a-InZnO (In:Zn = 1:1), metal atom (of those within 4 Å) whose 1s level changes most at interstitial H (charge +1) / HSE06 on r2SCAN geometries (remark: such values missed their lab check, which had only other elements; a learned potential made the glass; some sites include a lasting rearrangement of the glass) / absolute value of C_Q(¹¹⁵In), averaged over 14 In-occupied sites: 217 MHz / min. absolute ¹¹⁵In QCC (C_Q, 14 In sites): 57 MHz / magnitude of the ¹¹⁵In NQCC C_Q, highest of 14 In-occupied sites: 341 MHz / 1σ width of the distribution of indium-115 quadrupolar coupling (C_Q) magnitudes over 14 In sites: 89 MHz / average absolute ¹¹⁵In quadrupole coupling constant C_Q for the 5 sites where In is bonded to 5 O: 258 MHz / average absolute ¹¹⁵In quadrupole coupling constant C_Q for the 8 sites where In is bonded to 6 O: 184 MHz
a-InGaZnO4 model prepared by cooling at 3 K/ps, metal atom (of those within 4 Å) whose 1s level changes most at interstitial H (charge +1) / HSE06 on r2SCAN geometries (remark: such values missed their lab check, which had only other elements; a learned potential made the glass; some sites include a lasting rearrangement of the glass) / absolute value of C_Q(¹¹⁵In), averaged over 18 In-occupied sites: 268 MHz / min. absolute ¹¹⁵In QCC (C_Q, 18 In sites): 147 MHz / magnitude of the ¹¹⁵In NQCC C_Q, highest of 18 In-occupied sites: 379 MHz / 1σ width of the distribution of indium-115 quadrupolar coupling (C_Q) magnitudes over 18 In sites: 63 MHz / average absolute ¹¹⁵In quadrupole coupling constant C_Q for the 9 sites where In is bonded to 5 O: 293 MHz / average absolute ¹¹⁵In quadrupole coupling constant C_Q for the 9 sites where In is bonded to 6 O: 244 MHz
amorphous In2O3, metal with a share of the trapped electrons at an O vacancy (charge 0) / r²SCAN (remark: such values missed their lab check, which had only other elements; a learned potential made the glass; most sites may ionize in a larger cell; some sites aren't minima in HSE06; some sites include a lasting rearrangement of the glass) / absolute value of C_Q(¹¹⁵In), averaged over 37 In-occupied sites: 206 MHz / min. absolute ¹¹⁵In QCC (C_Q, 37 In sites): 69 MHz / magnitude of the ¹¹⁵In NQCC C_Q, highest of 37 In-occupied sites: 446 MHz / 1σ width of the distribution of indium-115 quadrupolar coupling (C_Q) magnitudes over 37 In sites: 77 MHz / average absolute ¹¹⁵In quadrupole coupling constant C_Q for the 5 sites where In is bonded to 3 O: 252 MHz / average absolute ¹¹⁵In quadrupole coupling constant C_Q for the 21 sites where In is bonded to 4 O: 214 MHz
amorphous 2:1:3 indium-gallium-zinc oxide, metal atom (of those within 4 Å) whose 1s level changes most at interstitial H (charge +1) / HSE06 on r2SCAN geometries (remark: such values missed their lab check, which had only other elements; a learned potential made the glass; some sites include a lasting rearrangement of the glass) / absolute value of C_Q(¹¹⁵In), averaged over 12 In-occupied sites: 216 MHz / min. absolute ¹¹⁵In QCC (C_Q, 12 In sites): 37 MHz / magnitude of the ¹¹⁵In NQCC C_Q, highest of 12 In-occupied sites: 307 MHz / 1σ width of the distribution of indium-115 quadrupolar coupling (C_Q) magnitudes over 12 In sites: 80 MHz / average absolute ¹¹⁵In quadrupole coupling constant C_Q for the 6 sites where In is bonded to 5 O: 231 MHz / average absolute ¹¹⁵In quadrupole coupling constant C_Q for the 5 sites where In is bonded to 6 O: 207 MHz
amorphous 2:3:1 indium-gallium-zinc oxide, metal with a share of the trapped electrons at an O vacancy (charge 0) / HSE06 on r2SCAN geometries (remark: such values missed their lab check, which had only other elements; a learned potential made the glass; some sites may ionize in a larger cell; some sites include a lasting rearrangement of the glass) / average absolute ¹¹⁵In quadrupole coupling constant C_Q for the 5 sites where In is bonded to 5 O: 220 MHz
a-InGaO (In:Ga = 1:5), metal with a share of the trapped electrons at interstitial H (charge -1; with two electrons trapped on metals) / HSE06 on r2SCAN geometries (remark: such values missed their lab check, which had only other elements; a learned potential made the glass; some sites may ionize in a larger cell; most sites include a lasting rearrangement of the glass; most sites are probably less stable than at charge +1) / average absolute ¹¹⁵In quadrupole coupling constant C_Q for the 4 sites where In is bonded to 5 O: 288 MHz